compound, symmetry, case, method, remark, result
NaBi2NbO6, P21/c, "(010) surface, 9.1 Å film", r2SCAN, -, computed VBM–CBM gap 2.68 eV
As2 Nb5 P4 Ta1, "Cm, no. 8", "neutral Ta_Nb defect (site 4 of 5), 36-atom cell", r2SCAN+SOC, -, density of states N(E) averaged over approximately EF ± 0.4 eV 0.214 states/eV per atom
Co2 Ni1 W1, "I-4m2, no. 119", "(1 0 0) surface plane, 3.5 Å film", HSE06, -, density of states N(E) averaged over approximately EF ± 0.2 eV 0.281 states/eV per atom; spin polarization ratio near the Fermi energy 61.10 %; maximum site-projected spin moment 2.049 Bohr magnetons
Hf1 S2 Se2 V1, -, "neutral Vac_Se defect in a sheet, 36-atom cell, from the pure elements", HSE06, doubtful: it includes the strain energy of another functional's geometry, formation enthalpy 0.02 eV
Al5 Ga1 Mn4, "C2/m, no. 12", -, r2SCAN+rVV10, doubtful: it includes the strain energy of another functional's geometry, ΔHf -0.24 eV atom⁻¹
CsCl-type PtAl, -, -, SOGGA, -, density of states N(E) averaged over approximately EF ± 0.4 eV 0.339 states/eV per atom; modulus of rigidity (Hill average) 36.85 GPa; E_Hill 104.4 GPa; c11 216.7 GPa; c12 205.4 GPa; c44 97.54 GPa
Ba2CN2BrI, P1, -, PBEsol, doubtful: it relaxed to a cell whose proportions differ from the given one's by over 8%, mh* (harmonic average over directions) 1.385 m₀
Cl3 Cs1 K2, "Immm, no. 71", -, PBEsol, -, wavenumber of the lowest-lying optical phonon at the Brillouin zone centre (negative if imaginary) 52.83 cm⁻¹
Cu1 Ti4 Zn1, "P4/mmm, no. 123", -, PBEsol, -, average volume per atom 15.3 Å³ per atom
Bi2 Ca1 S4, -, "neutral V_Bi defect in a sheet, 28-atom cell", r2SCAN+D3(BJ)-ATM, -, total magnetization of the cell 1 Bohr magnetons; maximum site-projected spin moment 0.304 Bohr magnetons
Co1 Ni1 Ta1, "I4mm, no. 107", "(1 0 0) surface plane, 4.7 Å film", PBEsol, doubtful, density of states N(E) averaged over approximately EF ± 0.2 eV 1.091 states/eV per atom
monoclinic InVO4, C2/m, -, PBEsol+DMFT, -, largest persistent d-electron local moment in the paramagnet 0.000 Bohr magnetons; maximum instantaneous local moment of a d shell 1.480 Bohr magnetons